- pristine (-111) facet of m-HfO2, surface Hf atom (bonded to 6 O, and to N of the adsorbate; 1.0 Å below the adsorbate-free surface's top heavy atom; one of 3 alike) beside the adsorbed product of the step Hf(NEtMe)4 → Hf(NEtMe)3* + NEtMe*, θ = 0.76 nm⁻²: r2SCAN+rVV10 (remark: the product may have lower forms) Hf-O bond length (min) 2.05 Å, longest Hf–O bond 2.24 Å, Hf–N bond length to the adsorbate 2.35 Å